Computed values

Mg2CdY3Cu3 in Amm2, No. 38, -0.75% biaxial strain in the (001) plane; hybrid DFT (HSE06); density of electronic states g(E) within roughly 0.2 eV on either side of the Fermi level: 0.634 states/eV per atom; strain energy per atom: 0.820 meV per atom; direction-averaged in-plane stress σip (positive for tension): -0.768 GPa